Compound  Symmetry  Method  Remark  Result
ordered Hf<sub>1.5</sub>Zr<sub>0.5</sub>Ni  Fmm2  r2SCAN  -  real part of the dielectric function at 633 nm -6.9; imaginary part of the dielectric constant at a wavelength of 633 nm 22
Pd<sub>2</sub>AgAs  P4/mmm  r2SCAN  -  hyperbolic bandwidth 0.00 eV; mean imaginary part of the interband dielectric function from 800 to 2500 nm 32
YZr2Ru3  P4/mmm  r2SCAN  metallic, and in good metals electrons carry most of the heat  B/G 2.14; speed of sound (longitudinal) 5.50 km s⁻¹; sound velocity v<sub>T</sub> (shear mode) 2.95 km s⁻¹; average acoustic velocity 3.29 km s⁻¹; Debye temp. 374 K; amorphous limit of the lattice thermal conductivity 0.92 W/(m·K)
CaVSiO5  C2/c  r2SCAN+U  -  C<sub>46</sub> 24.3 GPa
Nb3Te4  C2/m  r2SCAN  -  nearest-neighbour bond length d(Nb–Te) 2.75 Å
Pt8B2P  C2/m  r2SCAN  -  C<sub>46</sub> 33.8 GPa
Cs<sub>2</sub>PdH<sub>4</sub>  P4<sub>2</sub>/mnm  r2SCAN+rVV10  -  m* of holes parallel to the (001) plane 16 m0; m<sub>h</sub>* along c 7.1 m0
CoCO<sub>3</sub>  Pnma  r2SCAN+U  -  density of states effective mass for electrons 20 m0; CB effective density of states at 300 K 2.2e+21 cm^-3; splitting between the lowest CB and the next like-spin CB 0.00 eV; m<sub>h</sub> 6.9 m0; density-of-states mass m<sub>d</sub>* for holes 7.4 m0; valence band effective density of states N<sub>v</sub> at 300 K 5e+20 cm^-3